orthorhombic MnPd2 (Pnma, no. 62) | r2SCAN meta-GGA | shear elastic modulus: 60.8 GPa | modulus of elasticity: 161 GPa | Poisson's ratio: 0.33 | volumetric mass density: 9.98 g/cm3 | bulk modulus: 154 GPa | universal anisotropy index (5G_V/GR + KV/KR − 6): 1.0
KSbSeS (P-1) | r2SCAN+rVV10 | shear elastic modulus: 8.8 GPa | modulus of elasticity: 23.0 GPa | Poisson's ratio: 0.31 | volumetric mass density: 3.71 g/cm3 | bulk modulus: 18.4 GPa | universal anisotropy index (5G_V/GR + KV/KR − 6): 5.9
monoclinic Ba2Ni2ClF7 (P21/m, no. 11) | r2SCAN+U | shear elastic modulus: 31.8 GPa | modulus of elasticity: 82.6 GPa | Poisson's ratio: 0.30 | volumetric mass density: 5.00 g/cm3 | bulk modulus: 66.6 GPa | universal anisotropy index (5G_V/GR + KV/KR − 6): 0.41
tungsten bronze K2LaNb5O15 | r2SCAN meta-GGA | shear elastic modulus: 90.9 GPa | modulus of elasticity: 231 GPa | Poisson's ratio: 0.27 | volumetric mass density: 4.90 g/cm3 | bulk modulus: 167 GPa | universal anisotropy index (5G_V/GR + KV/KR − 6): 0.39
PtCu6Au (P4/mmm) | r2SCAN meta-GGA | shear elastic modulus: 64.5 GPa | modulus of elasticity: 172 GPa | Poisson's ratio: 0.34 | volumetric mass density: 12.6 g/cm3 | bulk modulus: 176 GPa | universal anisotropy index (5G_V/GR + KV/KR − 6): 0.98
monoclinic Mn3In2Sb3O14 (C2/m, no. 12) | r2SCAN+U | shear elastic modulus: 86.7 GPa | modulus of elasticity: 223 GPa | Poisson's ratio: 0.29 | volumetric mass density: 6.31 g/cm3 | bulk modulus: 174 GPa | universal anisotropy index (5G_V/GR + KV/KR − 6): 0.22
monoclinic Ba3Ag2S4 (C2/m, no. 12) | r2SCAN+rVV10 | shear elastic modulus: 24.4 GPa | modulus of elasticity: 63.2 GPa | Poisson's ratio: 0.29 | volumetric mass density: 5.32 g/cm3 | bulk modulus: 50.9 GPa | universal anisotropy index (5G_V/GR + KV/KR − 6): 0.59
Al4TiO8 (C2/m) | r2SCAN meta-GGA | shear elastic modulus: 104 GPa | modulus of elasticity: 263 GPa | Poisson's ratio: 0.26 | volumetric mass density: 3.57 g/cm3 | bulk modulus: 178 GPa | universal anisotropy index (5G_V/GR + KV/KR − 6): 0.58
orthorhombic HoZn3 (Pnma, no. 62) | r2SCAN meta-GGA | shear elastic modulus: 45.8 GPa | modulus of elasticity: 116 GPa | Poisson's ratio: 0.27 | volumetric mass density: 8.47 g/cm3 | bulk modulus: 83.6 GPa | universal anisotropy index (5G_V/GR + KV/KR − 6): 0.43
monoclinic Fe2Pd4Pt3 (C2/m, no. 12) | r2SCAN meta-GGA | shear elastic modulus: 68.1 GPa | modulus of elasticity: 184 GPa | Poisson's ratio: 0.35 | volumetric mass density: 14.2 g/cm3 | bulk modulus: 209 GPa | universal anisotropy index (5G_V/GR + KV/KR − 6): 1.1
tetragonal Mg4CrRh5 (P4/mmm, no. 123) | r2SCAN meta-GGA | shear elastic modulus: 69.4 GPa | modulus of elasticity: 178 GPa | Poisson's ratio: 0.29 | volumetric mass density: 7.60 g/cm3 | bulk modulus: 138 GPa | universal anisotropy index (5G_V/GR + KV/KR − 6): 0.44
tetragonal RuIrO4 (I41md, no. 109) | r2SCAN meta-GGA | shear elastic modulus: 109 GPa | modulus of elasticity: 291 GPa | Poisson's ratio: 0.33 | volumetric mass density: 9.38 g/cm3 | bulk modulus: 278 GPa | universal anisotropy index (5G_V/GR + KV/KR − 6): 3.0